At the r²SCAN level, La2Pd3CuSi4 (P-4m2, No. 115) shows a density of 7.087 g/cm³, a mean distance to the nearest neighbour of 2.621 Å, a lattice constant a of 4.257 Å, a lattice constant c of 9.997 Å and a mean distance from the Si site to its first shell of neighbours of 2.470 Å.
According to r²SCAN+D3(BJ), C14H14N4Se6 (P-1, No. 2) has a density of 2.794 g/cm³, a mean distance to the nearest neighbour of 1.236 Å, a lattice constant a of 3.102 Å, a lattice constant b of 9.751 Å, a lattice constant c of 14.19 Å and a mean distance from the Se site to its first shell of neighbours of 1.879 Å.
According to HSE06, cadmium monosulfide (P6_3mc, No. 186) has a density of 4.696 g/cm³, a mean distance to the nearest neighbour of 2.550 Å, a lattice constant a of 4.164 Å, a lattice constant c of 54.42 Å and a mean distance from the Cd site to its 4 nearest neighbours of 2.550 Å. In the lab, CdS (wurtzite, P63mc) shows a density of 4.84 g/cm³.
At the HSE06 level, Ba2ZrGeO6 (P4/mmm, No. 123) (P4/mmm ordering, 33% unlike pairs) shows a density of 6.630 g/cm³ and a mean distance to the nearest neighbour of 2.132 Å.
At the r²SCAN+rVV10 level, HfMo3Se2Te6 (P3m1, No. 156) shows a density of 7.526 g/cm³, a mean distance to the nearest neighbour of 2.699 Å, a lattice constant a of 3.570 Å, a lattice constant c of 27.79 Å and a mean distance from the Hf site to its 6 nearest neighbours of 2.745 Å.
At the HSE06 level, Ba2PbS3 (P-3m1, No. 164) (P3m1 ordering, 17% unlike pairs) shows a density of 5.220 g/cm³, a mean distance to the nearest neighbour of 3.119 Å, a lattice constant a of 4.434 Å and a lattice constant c of 21.60 Å.
According to r²SCAN, Zn3CdSi4As6Sb2 (P1, No. 1) has a density of 4.906 g/cm³, a mean distance to the nearest neighbour of 2.427 Å, a lattice constant a of 6.916 Å, a lattice constant b of 6.973 Å, a lattice constant c of 8.201 Å and a mean distance from the Si site to its 4 nearest neighbours of 2.427 Å.
At the PBEsol level, LiTiIrSn (F-43m, No. 216) shows a density of 10.01 g/cm³, a mean distance to the nearest neighbour of 2.701 Å, a lattice constant a of 6.238 Å and a mean distance from the Ir site to its 8 nearest neighbours of 2.701 Å.